With GGA-PBEsol, we obtain for a film with its surfaces parallel to the (110) planes of intermetallic MgSc$_{3}$Ir$_{2}$ (about 9 Å thick (on the ordered crystal's own axes), with Rh for the outermost Ir) a calculated band gap of 0.00 eV. With HSE, we obtain for Ge1 Mg3 N8 Si4 [C2] a lattice constant a of 6.613 Å, a lattice constant b of 7.861 Å and a lattice constant c of 6.719 Å. Calculations on a neutral Sc-on-Zr antisite in Sc3ZrSb2 [P-4m2] (24-atom cell) with r²SCAN yield a mean outward shift of the defect site's first shell of neighbours of 0.005 Å and a largest shift of a host atom of 0.020 Å. With PET-OMat-S (machine-learned potential), we obtain for Ni$_{5}$PdC$_{2}$ (nickel palladium carbide) [C2] a shear modulus (Hill average) of 57.79 GPa, a Young's modulus (Hill average) of 157.1 GPa, a highest zone-centre vibration of the computed cell of 663.9 cm⁻¹, an energy of mixing from Ni3C and Pd3C in the R-3c structure of 24.82 meV/atom, a Poisson's ratio (Hill average) of 0.359 and a longitudinal speed of sound in a polycrystal of 5.590 km/s. Calculations on Ru on the Co site in C15 NbCo$_{2}$ [Fd$\bar{3}$m] (1 in 16) with GGA-PBEsol yield a substitution energy of 0.26 eV. With r2SCAN+D4, we obtain for a neutral O interstitial in Cu3ZnTe4 [P-43m] (32-atom cell) a density of states within about 0.4 eV of the Fermi level of 0.517 states/eV per atom. Calculations on the (100) face of intermetallic TaIrZn$_{2}$ [I$\bar{4}$m2] (4.2 Å film) with r2SCAN+D3(BJ)+SOC yield a calculated band gap of 0.00 eV. With HISS, we obtain for a film with its surfaces parallel to the (001) planes of intermetallic Au$_{2}$Cu$_{3}$Al$_{2}$ (about 13 Å thick (on the ordered crystal's own axes), with Ga for the outermost Al) a work function of 4.38 eV. With r2SCAN+rVV10, we obtain for a neutral In-on-Sc antisite in Sc2In3GaN6 [C2/m] (36-atom cell, from the pure elements) a formation energy of 4.30 eV. Calculations on a neutral V vacancy (5-fold site) in VNbO4 [Cm] (36-atom cell) with HSE yield a density of states within about 0.4 eV of the Fermi level of 0.002 states/eV per atom, a net spin moment of the cell of 7 μB and a largest spin moment on one atom of 1.446 μB. With r²SCAN, we obtain for Ca8As5P [I-4] a lattice constant a of 8.877 Å and a lattice constant c of 8.909 Å. With r²SCAN, we obtain for I substituting for Se in La3Se4 [I-43d] (1 in 16) a substitution energy of 1.93 eV. With HSE, we obtain for the (110) surface of Ba5Ga2Bi5 [C2/m] (4.5 Å film) a work function of 2.91 eV. With GGA-PBEsol, we obtain for a film with its surfaces parallel to the (10$\bar{1}$0) planes of intermetallic TaW$_{6}$ (about 10 Å thick ({541} on the underlying cubic axes), with Mo for the outermost W) a density of states within about 0.2 eV of the Fermi level of 0.688 states/eV per atom. With SevenNet-0 (machine-learned potential), we obtain for LaAlGe$_{2}$ (lanthanum aluminum germanide) [P$\bar{3}$m1] an elastic constant C44 of 9.01 GPa, a Poisson's ratio (Hill average) of 0.425, a longitudinal speed of sound in a polycrystal of 3.653 km/s, a transverse speed of sound in a polycrystal of 1.321 km/s and an elastic Debye temperature of 156.5 K. Calculations on Bi2 O6 S1 [C2/c] with HSE yield a calculated widest gap near the Fermi level of 4.065 eV and a calculated gap between filled and empty levels of 4.065 eV.